DFT (r2SCAN) run on ordered Hf0.5Zr2.5Si2 (space group P4/m, No. 83) finished: total magnetic moment per atom = 0.00 Bohr magnetons per atom
DFT (r2SCAN) run on L12 Fe3Ga (space group Pm-3m) finished: total magnetic moment per atom = 1.82 Bohr magnetons per atom
the Boltzmann equation for a metal (r2SCAN, scaled by Ziman's formula, with PBEsol's spin-orbit correction) run on SnPdSc (space group P-62c, No. 190) finished: phonon-limited resistivity at 77 K from the Ziman formula (r2SCAN, including any spin-orbit correction) = 24.83 uOhm cm
r2SCAN+rVV10 run on Ti2HfN2 (space group Immm, No. 71) finished: median-to-maximum ratio of the plasma frequencies along the three principal axes = 0.83, solar absorption efficiency of a flat surface = 46 %, light transmittance τv of a layer of thickness 10 nm under daylight illumination = 23 %, negative of the ratio of the real to the imaginary part of the permittivity at 633 nm = 0.00, R(633 nm) = 50 %, variation of reflectance R with polarisation at 633 nm = 5 points
DFT (r2SCAN) run on ScCrOTe2 (space group P-1) finished: shear modulus = 15 GPa, modulus of elasticity = 38 GPa
DFT (r2SCAN) run on Mn3Au11 (space group C2/m), (100) surface finished: E_surf = 1.22 J/m2
r2SCAN+rVV10 run on RhNaO2 (space group P63/mmc, No. 194) finished: D_calc = 6.10 g/cm^3, energy above the convex hull of competing phases = 23 meV atom⁻¹, cohesive energy = 4.53 eV atom⁻¹
DFT (r2SCAN) run on calcite-type chromium borate finished: D_calc = 4.26 g/cm^3, energy above the convex hull of competing phases = -35 meV atom⁻¹, cohesive energy = 6.16 eV atom⁻¹
DFT (r2SCAN) run on ZnIn2O4 (zinc indate) (space group P4122, No. 91) finished: bulk modulus K = 164 GPa
DFT-PBEsol run on PdSbTe (space group P213, No. 198) finished: calculated energy gap = 0.00 eV [experiment: PdSbTe (cobaltite type): band gap = 0 eV (a metal, no gap)]
DFT (r2SCAN) run on ZnSr3ON2 (space group P4/mmm, No. 123) finished: D_calc = 4.79 g/cm^3, energy above the convex hull of competing phases = 10 meV atom⁻¹
r2SCAN+U run on CrPtSbO6 (space group P42nm, No. 102) finished: shear modulus = 102 GPa, modulus of elasticity = 267 GPa